First-principles data

r²SCAN ΔSCF predicts that a metal with a share of the trapped electrons at an O vacancy holding one H (charge -1; with two electrons trapped on metals) in amorphous InGaZnO4 of low density (5.24 g/cm³) (remark: not checked against measurements; a learned potential made the glass; some sites may ionize in a larger cell; some sites include a lasting rearrangement of the glass; most sites are probably less stable than at charge +1) has a 1σ scatter in ΔE_B(In 3d) over 28 sites where the atom is In of 0.36 eV.
LAK ΔSCF on r²SCAN geometries gives a metal with a share of the trapped electrons at interstitial H (charge -1; with two electrons trapped on metals) in amorphous InGaZnO_x (In/Ga/Zn molar ratio 1/1/4) (remark: not checked against measurements; a learned potential made the glass; some sites may ionize in a larger cell; some sites aren't minima in HSE06; some sites include a lasting rearrangement of the glass; most sites are probably less stable than at charge +1) a 1σ scatter in ΔE_B(In 3d) over 26 sites where the atom is In of 0.25 eV.
HSE06 ΔSCF on r²SCAN geometries predicts that the nearest metal to an H on metal at an O vacancy holding one H (charge +1) in amorphous InGaZnO_x (In/Ga/Zn molar ratio 5/1/6) (remark: not checked against measurements; a learned potential made the glass; some sites include a lasting rearrangement of the glass) has a 1σ scatter in ΔE_B(In 3d) over 7 sites where the atom is In of 0.11 eV and a 1σ scatter in ΔE_B(Zn 2p) over 8 sites where the atom is Zn of 0.12 eV.
r²SCAN ΔSCF predicts that the metal atom (of those within 4 Å) whose 1s level changes most at interstitial H (charge +1) in amorphous In-Ga-Zn oxide (In:Ga:Zn = 2:3:1) (remark: not checked against measurements; a learned potential made the glass; some sites aren't minima in HSE06; some sites include a lasting rearrangement of the glass) has a 1σ scatter in ΔE_B(In 3d) over 12 sites where the atom is In of 0.20 eV.
HSE06 ΔSCF on r²SCAN geometries gives the nearest metal to an H on metal at an O vacancy holding two H (charge +2) in amorphous In2O3 (remark: not checked against measurements; a learned potential made the glass) a 1σ scatter in ΔE_B(In 3d) over 7 sites where the atom is In of 0.20 eV.
HSE06 ΔSCF on r²SCAN geometries gives a metal with a share of the trapped electrons at interstitial H (charge -1; with two electrons trapped on metals) in amorphous In-Ga-Zn oxide (In:Ga:Zn = 10:1:1) (remark: not checked against measurements; a learned potential made the glass; most sites may ionize in a larger cell; some sites aren't minima in HSE06; most sites include a lasting rearrangement of the glass; most sites are probably less stable than at charge +1) a 1σ scatter in ΔE_B(In 3d) over 43 sites where the atom is In of 0.24 eV.